Simulation summary

Within DFT (r2SCAN), tetragonal Ti₄Nb₄Ir [I4/mmm, No. 139] is found to have a shortest Ti–Ir bond length of 2.71 Å and a closest Nb–Nb contact distance of 2.79 Å.